DFT results

* NiSb2Si2O10 [P2_1/c, no. 14]: r²SCAN+U V/N 12.0 Å3/atom
* HfTiCoH4 [R3m, no. 160]: r²SCANh V/N 9.2 Å3/atom